MoON (#31) by r2SCAN -> average volume per atom 11 Å^3/atom
BiMgGaS4 (#126) by r2SCAN+rVV10 -> average volume per atom 23 Å^3/atom
PtSnS (#29) by r2SCAN -> average volume per atom 19 Å^3/atom
K2BiVO6 (#62) by r2SCAN -> average volume per atom 17 Å^3/atom